Relaxed structures from a DFT study of these cases:
- cleavage on the (110) plane of NbAl3 (I4/mmm); D022 structure
- the (110) surface of NbAl3 (I4/mmm); D022 structure, cut between atomic planes 1.35 Å apart, with Al outermost on one side and Nb and Al on the other

They can include metastable forms, forms that only their symmetry keeps from distorting, and reference structures, such as a clean host or a free molecule. Many lattices were held, and may come from another functional. Learned potentials proposed many of the starting structures, and made any amorphous part.

A slab (18 Al and 6 Nb atoms), relaxed in r2SCAN with the first 8 atoms held:
24
Lattice="5.0707 0 0 2.1747 4.5807 0 0 0 27.4" pbc="T T F"
Al 0 0 11.669
Nb 3.623 2.29 11.669
Al 2.535 0 13.024
Al 1.087 2.29 13.024
Nb 0 0 14.379
Al 3.623 2.29 14.379
Al 2.535 0 15.734
Al 1.087 2.29 15.734
Al 2.178 4.576 6.204
Nb 3.626 2.285 6.372
Al 1.09 2.286 7.507
Al 4.713 4.576 7.507
Al 3.625 2.287 8.977
Nb 2.177 4.578 9.013
Al 1.089 2.289 10.284
Al 4.711 4.579 10.284
Al 5.07 0.001 17.092
Nb 3.622 2.292 17.099
Al 2.535 0.002 18.418
Al 6.157 2.292 18.418
Nb 5.07 0.002 19.81
Al 3.622 2.292 20.005
Al 2.534 0.002 21.032
Al 6.157 2.292 21.032

A slab (36 Al and 12 Nb atoms), relaxed in r2SCAN with the first 16 atoms held:
48
Lattice="2.896 -4.5807 0 7.2455 4.5807 0 0 0 27.4" pbc="T T F"
Nb 1.448 -2.29 11.669
Al 0 0 11.669
Al 5.071 0 11.669
Nb 3.623 2.29 11.669
Al 3.983 -2.29 13.024
Al 2.535 0 13.024
Al 7.606 0 13.024
Al 6.158 2.29 13.024
Al 1.448 -2.29 14.379
Nb 0 0 14.379
Nb 5.071 0 14.379
Al 3.623 2.29 14.379
Al 3.983 -2.29 15.734
Al 2.535 0 15.734
Al 7.606 0 15.734
Al 6.158 2.29 15.734
Al 0 0 6.203
Al 5.071 0 6.203
Nb 1.448 -2.29 6.37
Nb 3.623 2.29 6.37
Al 3.983 -2.29 7.506
Al 2.535 0 7.506
Al 7.606 0 7.506
Al 6.158 2.29 7.506
Al 1.448 -2.29 8.975
Nb 0 0 9.012
Nb 5.071 0 9.012
Al 3.623 2.29 8.975
Al 3.983 -2.29 10.283
Al 2.535 0 10.283
Al 7.606 0 10.283
Al 6.158 2.29 10.283
Nb 1.448 -2.29 17.1
Al 0 0 17.092
Al 5.071 0 17.092
Nb 3.623 2.29 17.1
Al 3.983 -2.29 18.419
Al 2.535 0 18.419
Al 7.606 0 18.419
Al 6.158 2.29 18.419
Nb 0 0 19.808
Nb 5.071 0 19.808
Al 1.448 -2.29 20.005
Al 3.623 2.29 20.005
Al 3.983 -2.29 21.033
Al 2.535 0 21.033
Al 7.606 0 21.033
Al 6.158 2.29 21.033

A slab (36 Al and 12 Nb atoms), relaxed in r2SCAN with the first 12 atoms held:
48
Lattice="2.896 -4.5807 0 7.2455 4.5807 0 0 0 28.8" pbc="T T F"
Al 3.983 -2.289 13.025
Al 2.535 0.002 13.025
Al 7.606 0.002 13.025
Al 6.158 2.292 13.025
Nb 2.896 -4.579 14.38
Al 1.448 -2.289 14.38
Al 6.519 -2.289 14.38
Nb 5.07 0.002 14.38
Al 3.983 -2.289 15.734
Al 2.535 0.002 15.734
Al 7.606 0.002 15.734
Al 6.158 2.292 15.734
Al 2.896 -4.579 6.228
Nb 1.448 -2.289 6.422
Al 3.894 -2.286 7.624
Al 2.5 -0.08 7.624
Al 7.641 0.083 7.624
Al 6.247 2.289 7.624
Al 6.519 -2.289 8.67
Nb 2.896 -4.579 9.049
Nb 5.07 0.002 8.952
Al 1.448 -2.289 9.055
Al 3.996 -2.29 10.311
Al 2.54 0.014 10.311
Al 7.601 -0.011 10.311
Al 6.145 2.293 10.311
Nb 6.519 -2.289 11.627
Al 5.07 0.002 11.65
Al 2.896 -4.579 11.693
Nb 1.448 -2.289 11.718
Nb 6.519 -2.289 17.042
Al 2.896 -4.579 17.11
Nb 1.448 -2.289 17.132
Al 5.07 0.002 17.067
Al 3.97 -2.288 18.448
Al 2.53 -0.011 18.448
Al 7.611 0.014 18.448
Al 6.171 2.291 18.448
Al 6.519 -2.289 19.704
Nb 5.07 0.002 19.711
Nb 2.896 -4.579 19.807
Al 1.448 -2.289 20.089
Al 4.072 -2.292 21.136
Al 7.57 -0.08 21.136
Al 2.571 0.083 21.136
Al 6.069 2.295 21.136
Nb 6.519 -2.289 22.337
Al 5.07 0.002 22.532
